Simulation summary

[r²SCAN] AlBe2SiTh2 (Imm2, #44): theoretical density = 7.41 g/cm³, energy relative to the most stable decomposition products = 50 meV/atom, atomisation energy per atom = 5.07 eV atom⁻¹, density of states at the Fermi energy = 0.55 per eV per atom